Simulation summary

Calculations on tetragonal GeSi7 [I-42m, tetragonal] ((001) plane strained biaxially by +1%) with LDA yield a total energy per atom referenced to zero strain of 2.059 meV/atom and an average in-plane stress (σ_xx + σ_yy)/2 (tensile > 0) of 1.642 GPa.

Calculations on rhombohedral CaPt5Bi6 [R32, rhombohedral] with PET-OMat-S (machine-learned potential) (remark: doubtful: the cell and its end members may not have kept one structure) yield a CaBi–PtBi mixing energy (P63/mmc endmembers as reference) of -4.972 meV/atom.

With HSE06, we obtain for tetragonal Ti3MoCuNi [I4/mmm, tetragonal] ((110) plane strained biaxially by +2%) a density of states within about 0.4 eV of the Fermi energy of 0.781 states/eV per atom, a total energy per atom referenced to zero strain of 6.456 meV/atom and an average in-plane stress (σ_xx + σ_yy)/2 (tensile > 0) of 3.448 GPa.

With PET-OMat-S (machine-learned potential), we obtain for monoclinic PdPtAuCu2 [Cm, monoclinic] (at a pressure of 5 GPa) a cell volume per atom of 14.2 A^3/atom.

Calculations on tetragonal Mg3Zn2Se5 [I-4m2, tetragonal] (uniaxial [110] strain of +3%) with r²SCAN yield a cell volume per atom of 25.0 A^3/atom.

Calculations on rhombohedral Mg2Pb3S5 [R-3m, rhombohedral] with r2SCAN+rVV10 yield a ΔH_f of -1.08 eV per atom.

With r²SCAN, we obtain for monoclinic Rb2GaScO4 [P2/m, monoclinic] a ⟨d⟩ from the Rb site to its 6 NNs of 2.809 Å.

Calculations on stannite Ag2CdGeSe4 [I-42m] with PET-MAD-S 1.6 (machine-learned potential) yield a Hill shear modulus of 13.79 GPa, a Hill-averaged Young's modulus of 37.82 GPa, a C11 of 59.59 GPa, a C12 of 43.69 GPa, a C13 of 43.26 GPa and a C33 of 61.89 GPa.

Calculations on tetragonal VCrSe2 [P-4m2, tetragonal] with LDA yield a density of states within about 0.4 eV of the Fermi energy of 0.316 states/eV per atom.

With r²SCAN, we obtain for Zn2Pt5Cu [I4/mmm] a cell volume per atom of 14.4 A^3/atom.

With revTPSS, we obtain for trigonal Ba2SrTe3 [P-3m1, trigonal] a computed bandgap energy of 1.67 eV.

With AK13, we obtain for ZnGeO3 [Amm2] (+2.4% uniaxial strain along [010], other dimensions held) a computed bandgap energy of 2.64 eV.